First-principles data

| Formula | Symmetry | System | Theory | out-of-plane strain normal to (0001) [%] |
|---|---|---|---|---|
| K2GeF6 | P-3m1, No. 164 | (0001) in-plane biaxial strain of +2.4% | PBEsol | -1.312 |
| Mn2Ge | P6_3/mmc, No. 194 | (0001) in-plane biaxial strain of +2.25% | PBEsol | -0.504 |
| Hf3Si3N8 | R3, No. 146 | (0001) in-plane biaxial strain of +3% | PBEsol | -1.450 |
| Mg4IrPtAl2 | P-6m2 | -2% biaxial strain in the (0001) plane | r²SCAN | 1.510 |